Crystal	Case	Functional	Remark	Isotropic component of the aluminum-27 hyperfine interaction [MHz]	²⁷Al anisotropic hyperfine constant b (A∥ = a + 2b) [MHz]
α-Al2O3	C substituting for O adjacent to C substituting for O, charge 0, spin 1, about C1 symmetry, nucleus: Al with 5 O at 1.87 to 2.02 Å and 1 C at 1.97 Å, 2.78 Å from the atom with the most spin	DFT-HSE06	the isotropic part lacks core polarization	91.3	5.74